Calculated properties

Compound; Space group; Case; Theory; Remark; Softest optical mode frequency at q = 0 (negative if unstable) [cm^-1]
orthorhombic TaNb3N4; Pmm2, No. 25; -; PET-OMAD-S (machine-learned potential); -; 156.1
rhombohedral Pb2SeTe; R-3m, No. 166; +1% biaxial strain in the (0001) plane; GFN1-xTB (tight binding); -; -52.05
1T-PtSe2; P-3m1; -; r2SCAN+rVV10; doubtful: it relaxed to a cell whose proportions differ from the given one's by over 8%; 176.3
monoclinic HfWO5; Pm, No. 6; -; PET-MAD-S 1.6 (machine-learned potential); -; -134.4
cubic indium arsenide; F-43m, No. 216; -1.6% biaxial strain in the (001) plane; PET-OMAD-S+D3(BJ) (machine-learned potential); -; 221.1
Si4GeSn3; Cm; -; PET-OMat-S (machine-learned potential); -; 53.21
rutile (titanium dioxide); -; -; PET-MAD-S 1.6 (machine-learned potential); -; -109.5
L12 Fe3Pt; Pm-3m; at 6 GPa; MEAM (force field); -; 152.4